- TaCo4Ge4 (#4): DFT-r2SCAN ρ 9.51 g/cm3, formation energy ΔE_cp relative to the most competing phases 75 meV atom⁻¹, E_coh 4.86 eV/atom, electronic density of states at the Fermi level N(E_F) 0.11 per eV per atom
- Na4Li7Cu3SnTe9 (#20): HSEsol volume 24 Å^3/atom
- Sc3MnC4 (Immm), double counting: fixed, bands: pbesol, kelvin: 600: PBEsol+DMFT at 600 K with a fixed double counting, paramagnetic DMFT-calculated electronic gap of the paramagnet 0.0 eV, correlation-induced mass enhancement calculated with DMFT 2.06, Sommerfeld coefficient γ per formula unit from DMFT 19.8 mJ/(mol K²), largest long-time local moment (z component, paramagnetic DMFT) 1.17 Bohr magnetons, largest equal-time local moment ⟨m_z²⟩^(1/2) from dynamical mean-field theory (DMFT) 2.22 Bohr magnetons
- Sc4Mg3Ag3 (P4/nmm): DFT-r2SCAN formation energy -0.2 eV/atom
- V8MoGe (#10): DFT-r2SCAN ρ 7.05 g/cm3, formation energy ΔE_cp relative to the most competing phases 57 meV atom⁻¹, E_coh 4.82 eV/atom, electronic density of states at the Fermi level N(E_F) 1.08 per eV per atom
- CrRuO5 (C2/c): HSE06+D3 theoretical direct band gap 1.53 eV, ρ 4.43 g/cm3
- ferrous metasilicate orthopyroxene: r²SCAN+U bulk modulus B_0 93 GPa; vs observed: bulk modulus 101 GPa (ferrosilite (orthorhombic pyroxene), single crystal, 298 K, adiabatic)
- SrNi4Si (#62): DFT-r2SCAN volume 15 Å^3/atom
- BeGeSb2(112) (#122): r²SCAN+rVV10 (remark: may be polar) E_surf 0.9 J/m2
- CaMn2Co5 (#129): DFT-r2SCAN ρ 5.88 g/cm3, formation energy ΔE_cp relative to the most competing phases 234 meV atom⁻¹, E_coh 3.90 eV/atom, electronic density of states at the Fermi level N(E_F) 0.68 per eV per atom
- BiIrSbO7 (#2): r²SCAN+rVV10 magnetic moment 0.0 μB/atom
- Gd2Mo3O12 (C2/c): DFT-r2SCAN (remark: the magnetic order is undecided) largest atom-resolved magnetic moment 6.88 Bohr magnetons, magnetisation μ_0M 0.70 T, energetic preference for ferromagnetism over the lowest-lying alternative ordering 0.0 meV per magnetic atom